DFT results

amorphous InGaZnO4, Ga atom (bonded to 4 O; 3.80 Å from the defect) at interstitial H (charge +1; as a hydroxyl; nearest metals Zn at 2.3 Å, Zn at 2.4 Å, Zn at 2.5 Å, In at 2.5 Å and In at 2.7 Å)
functional: r²SCAN
remark: such values missed their lab check; a learned potential made the glass
nuclear quadrupole coupling constant C_Q of ⁷¹Ga: 18.1 MHz
asymmetry ηQ of the quadrupole coupling tensor: 0.43

amorphous In-Ga-Zn-O (In:Ga:Zn = 1:2:1), Ga atom (bonded to 4 O at 1.83 to 1.87 Å), defect-free, quenched sample 2
functional: r2SCAN with semicore states
remark: such values missed their lab check; a learned potential made the glass
nuclear quadrupole coupling constant C_Q of ⁷¹Ga: -16.1 MHz

amorphous In-Ga-O with In:Ga = 1:5, Ga atom (bonded to 5 O at 1.85 to 2.07 Å) (the lower in coupling of 2 such), defect-free, quenched sample 1
functional: r²SCAN
remark: such values missed their lab check; a learned potential made the glass
nuclear quadrupole coupling constant C_Q of ⁷¹Ga: -21.8 MHz
asymmetry ηQ of the quadrupole coupling tensor: 0.87

amorphous In-Ga-Zn-O (In:Ga:Zn = 2:2:1), Ga atom (bonded to 5 O; 2.95 Å from the defect) at interstitial H (charge +1; as a hydroxyl; nearest metals Ga at 2.4 Å, In at 2.5 Å, Ga at 2.5 Å, Zn at 2.6 Å and Ga at 2.9 Å)
functional: HSE06 on r2SCAN geometries
remark: such values missed their lab check; a learned potential made the glass
nuclear quadrupole coupling constant C_Q of ⁷¹Ga: 17.2 MHz

amorphous In-Ga-O with In:Ga = 1:1, Ga atom (bonded to 4 O at 1.81 to 1.90 Å), defect-free, quenched sample 2
functional: r²SCAN
remark: such values missed their lab check; a learned potential made the glass; the sign means little, as η is near 1
nuclear quadrupole coupling constant C_Q of ⁷¹Ga: 26.9 MHz
asymmetry ηQ of the quadrupole coupling tensor: 0.96

amorphous Ga2O3, Ga atom (bonded to 5 O; 3.75 Å from the defect) at interstitial H (charge -1; as a hydroxyl; nearest metals Ga at 2.4 Å, Ga at 2.7 Å, Ga at 3.6 Å, Ga at 3.7 Å and Ga at 3.7 Å)
functional: r²SCAN
remark: such values missed their lab check; a learned potential made the glass; metals trap two of the electrons, and in HSE06 such forms are almost never as stable as charge +1
nuclear quadrupole coupling constant C_Q of ⁷¹Ga: -28.0 MHz
asymmetry ηQ of the quadrupole coupling tensor: 0.41

amorphous In-Ga-Zn-O (In:Ga:Zn = 1:3:6), Ga atom (neighbours O at 1.86, 1.90 and 1.91 Å; H at 1.59 Å; nearest metal Zn at 2.90 Å; 1.59 Å from the defect) at an O vacancy holding two H (charge +2; as one H on metal and a hydroxyl; the missing O was bonded to 1 Ga and 3 Zn; nearest metals Ga at 1.8 Å, Zn at 2.1 Å, Zn at 2.3 Å, Zn at 2.8 Å and Zn at 3.3 Å)
functional: HSE06 on r2SCAN geometries
remark: such values missed their lab check; a learned potential made the glass; the structure isn't a minimum in HSE06
nuclear quadrupole coupling constant C_Q of ⁷¹Ga: -11.4 MHz
asymmetry ηQ of the quadrupole coupling tensor: 0.40

amorphous In-Ga-Zn oxide (In:Ga:Zn = 1:3:2), Ga atom (bonded to 4 O at 1.82 to 1.88 Å), defect-free, quenched sample 1
functional: LAK on r2SCAN geometries
remark: such values missed their lab check; a learned potential made the glass; the sign means little, as η is near 1
nuclear quadrupole coupling constant C_Q of ⁷¹Ga: -14.6 MHz

amorphous In-Ga-Zn-O (In:Ga:Zn = 4:2:3), Ga atom (bonded to 4 O; 3.78 Å from the defect) at an O vacancy (charge +2; the missing O was bonded to 2 In and 1 Ga; nearest metals In at 2.3 Å, In at 2.3 Å, Ga at 2.4 Å, Zn at 2.6 Å and Zn at 3.4 Å)
functional: r²SCAN
remark: such values missed their lab check; a learned potential made the glass
nuclear quadrupole coupling constant C_Q of ⁷¹Ga: 15.8 MHz
asymmetry ηQ of the quadrupole coupling tensor: 0.16

amorphous Ga-Zn-O with Ga:Zn = 1:1, Ga atom (with a share of the trapped electrons; neighbours O at 1.88, 1.90 and 1.94 Å; nearest metal Ga at 2.41 Å; 4.46 Å from the defect) at interstitial H (charge -1; as a hydroxyl; nearest metals Ga at 2.4 Å, Ga at 2.5 Å, Zn at 2.5 Å, Ga at 2.7 Å and Ga at 2.9 Å)
functional: LAK on r2SCAN geometries
remark: such values missed their lab check; a learned potential made the glass; metals trap two of the electrons, and in HSE06 such forms are almost never as stable as charge +1; includes a lasting rearrangement of the glass
nuclear quadrupole coupling constant C_Q of ⁷¹Ga: -22.1 MHz
asymmetry ηQ of the quadrupole coupling tensor: 0.43

amorphous In-Ga-O with In:Ga = 1:2, Ga atom (bonded to 4 O; 3.66 Å from the defect) at an O vacancy (charge 0; the missing O was bonded to 4 In; nearest metals In at 1.9 Å, In at 2.1 Å, In at 2.2 Å, Ga at 3.3 Å and In at 3.6 Å)
functional: HSE06 on r2SCAN geometries
remark: such values missed their lab check; a learned potential made the glass
nuclear quadrupole coupling constant C_Q of ⁷¹Ga: 20.5 MHz

amorphous Ga-Zn oxide (Ga:Zn = 5:1), Ga atom (with a share of the trapped electrons; neighbours O at 1.90, 1.90 and 1.96 Å; H at 1.86 Å; nearest metal Ga at 2.43 Å; 1.58 Å from the defect) at an O vacancy holding one H (charge -1; as H on metal; the missing O was bonded to 3 Ga; nearest metals Ga at 1.6 Å, Ga at 1.8 Å, Ga at 2.1 Å, Ga at 3.4 Å and Ga at 3.4 Å)
functional: LAK on r2SCAN geometries
remark: such values missed their lab check; a learned potential made the glass; metals trap two of the electrons, and in HSE06 such forms are almost never as stable as charge +1
nuclear quadrupole coupling constant C_Q of ⁷¹Ga: -21.4 MHz
asymmetry ηQ of the quadrupole coupling tensor: 0.13